Computed values

PET-OMat-S (machine-learned potential) predicts that TaNbAsP (space group Imm2) has an arithmetic mean of the Voigt and Reuss shear moduli of 100.9 GPa and a Hill-averaged Young's modulus of 255.2 GPa.
PET-OMat-S (machine-learned potential) gives Sc4Al3N7 (space group R-3m) an arithmetic mean of the Voigt and Reuss shear moduli of 143.7 GPa, a Hill-averaged Young's modulus of 352.4 GPa, a single-crystal elastic constant C11 of 424.9 GPa, a single-crystal elastic constant C12 of 126.2 GPa, a single-crystal elastic constant C13 of 87.78 GPa and a single-crystal elastic constant C33 of 477.7 GPa.
DFT (PBEsol) predicts that Ga₃InAl₂Sb₆ (space group P31m) (remark: doubtful: the k-mesh, or the interpolation on it, may be too coarse) has an arithmetic mean of the Voigt and Reuss shear moduli of 23.65 GPa, a Hill-averaged Young's modulus of 61.30 GPa, a ν_H of 0.296, an empirical Vickers hardness estimate of 3.571 GPa, an isotropic aggregate V_P of 3.974 km/s and a v_t (polycrystal) of 2.140 km/s.
PET-OMat-S (machine-learned potential) gives Ta₂GeTe (space group Imm2) an arithmetic mean of the Voigt and Reuss shear moduli of 65.67 GPa, a Hill-averaged Young's modulus of 170.6 GPa, a ν_H of 0.299, an isotropic aggregate V_P of 4.399 km/s, a v_t (polycrystal) of 2.356 km/s and a Debye temperature derived from elastic moduli of 289.9 K.
MACE-MPA-0 (machine-learned potential) gives CuNi₂Co (space group Pmm2) an arithmetic mean of the Voigt and Reuss shear moduli of 85.07 GPa, a Hill-averaged Young's modulus of 221.0 GPa, a ν_H of 0.299, an isotropic aggregate V_P of 5.776 km/s, a v_t (polycrystal) of 3.093 km/s and a Debye temperature derived from elastic moduli of 459.7 K.
PET-OMat-S (machine-learned potential) predicts that SnCs₂Br₃Cl₃ (space group Fmm2) has an arithmetic mean of the Voigt and Reuss shear moduli of 4.07 GPa, a Hill-averaged Young's modulus of 10.48 GPa, a maximum zone-centre phonon frequency ω_max of the modelled cell of 269.3 1/cm, an energy relative to the composition-weighted average of Cs₂SnCl₆ and Cs₂SnBr₆ in their Fm3̄m forms of 3.067 meV/atom, a ν_H of 0.289 and an isotropic aggregate V_P of 1.948 km/s.
PET-MAD-S 1.6 (machine-learned potential) predicts that MoTi₂Hf₃N₆ (space group P6̄2m) has an arithmetic mean of the Voigt and Reuss shear moduli of 194.0 GPa, a Hill-averaged Young's modulus of 461.8 GPa, a maximum zone-centre phonon frequency ω_max of the modelled cell of 702.6 1/cm, an energy relative to the composition-weighted average of HfTiN₂ and HfMoN₂ in their P6̄m2 forms of -61.35 meV/atom, a ν_H of 0.190 and an isotropic aggregate V_P of 6.885 km/s.
PET-OMat-S (machine-learned potential) gives Ta4Co8Al3Ag (space group I4/mmm) an arithmetic mean of the Voigt and Reuss shear moduli of 61.52 GPa, a Hill-averaged Young's modulus of 166.0 GPa, a maximum zone-centre phonon frequency ω_max of the modelled cell of 360.5 1/cm and an energy relative to the composition-weighted average of TaCo₂Ag and TaCo₂Al in their P4/mmm forms of -5.388 meV/atom.